We ran r²SCAN-L on a neutral Si vacancy (V_Si) (site 1 of 2) in ordered Ge0.875Si0.125 (Pm) (simulation box of 32 atoms) and found that its calculated E_LUMO − E_HOMO is 0.000 eV. We ran HSE06 on CaV2O5 (Pmmn) (remark: not the ground state) and found that its calculated E_LUMO − E_HOMO is 3.124 eV and its maximum site-projected spin moment is 0.777 μ_B. When a substitutional Sn impurity at the Sb site (Sn_Sb) in Ca2RaSb2 (P-3m1) (1 in every 12 substituted) is calculated with DD-r²SCANH, the calculated E_LUMO − E_HOMO is 1.052 eV, the total spin moment m_s of the cell is 1 μ_B and the maximum site-projected spin moment is 0.380 μ_B. When a substitutional N impurity at the C site (N_C) in RbC2O2 (P-1) (1 in every 12 substituted) is calculated with SOGGA11, the calculated E_LUMO − E_HOMO is 0.732 eV. We ran r²SCAN+rVV10 on a substitutional Fe impurity at the Mn site (Fe_Mn) in MnCa2SbO6 (P21/m) (1 in every 4 substituted) (remark: not the ground state) and found that its calculated E_LUMO − E_HOMO is 0.255 eV. When a substitutional Cl impurity at the Se site (Cl_Se) (next to 1 Cd, 2 Pb and 3 Sn) in Sn2CdPbSe4 (P2/m) (1 in every 16 substituted) is calculated with vdW-DF2, the calculated E_LUMO − E_HOMO is 0.000 eV. We ran PBEsol on In substituting for Ti in Ba2ZrTiO6 (Fm-3m) (1 in 4) and found that its calculated E_LUMO − E_HOMO is 0.000 eV. We ran r²SCAN-L on Pb substituting for Ag (next to 3 Ag and 5 Te) in Ag2Te2Se (P-1) (1 in 12) and found that its calculated E_LUMO − E_HOMO is 0.000 eV. We ran PBEsol+D3 on neutral Ga on the In site (Ga_In) (site 1 of 2) in Al3GaIn4Sb8 (R3m) (simulation box of 32 atoms) and found that its calculated E_LUMO − E_HOMO is 0.087 eV. We ran SOGGA on a neutral Sb vacancy (V_Sb) in Ga3As2Sb (P-4m2) (simulation box of 24 atoms) and found that its calculated E_LUMO − E_HOMO is 0.000 eV. When a substitutional Cd impurity at the In site (Cd_In) (site 2 of 2) in Al3In2Sc3N8 (R3m) (with 25% cadmium) is calculated with r²SCAN, the calculated E_LUMO − E_HOMO is 0.000 eV. We ran DD-RSH-CAM on neutral interstitial H (H_i) in LiH2SeI (Pmma) (simulation box of 40 atoms) and found that its calculated E_LUMO − E_HOMO is 3.073 eV, its total spin moment m_s of the cell is 1 μ_B and its maximum site-projected spin moment is 0.454 μ_B. We ran HSE06 on a substitutional Ga impurity at the Ge site (Ga_Ge) in wurtzite-stannite HgCu2GeS4 (1 in every 4 substituted) and found that its calculated E_LUMO − E_HOMO is 0.000 eV. When Pb substituting for In in InCuHfSe3 (Cmcm) (1 in 6) is calculated with HSE06, the calculated E_LUMO − E_HOMO is 0.000 eV and the maximum site-projected spin moment is 0.116 μ_B. We ran AM05 on a substitutional Ga impurity at the Al site (Ga_Al) in AlTi4N3 MAX phase (with 25% gallium) and found that its calculated E_LUMO − E_HOMO is 0.000 eV. When a substitutional N impurity at the O site (N_O) (3-fold site) in BiLuO4 (C2/c) (1 in every 16 substituted) is calculated with HSE06, the calculated E_LUMO − E_HOMO is 1.713 eV, the total spin moment m_s of the cell is 1 μ_B and the maximum site-projected spin moment is 0.768 μ_B.